Calculated properties

When C4H7BrINTe2 in Cc (at 6 GPa) is calculated with DFT-HSE06, the volume is 13 Å³ per atom. We ran DFT-PBEsol on Cu5Ge in C2/m ((100) in-plane biaxial strain of -1.2%) and found that its volume is 12 Å³ per atom.